Computed values

Calculations on the Σ3 (110)/(114)[1-10] asymmetric tilt grain boundary in fcc Ag with r2SCAN yield a nearest-neighbor Ag-Ag distance (shortest) of 2.79 Å.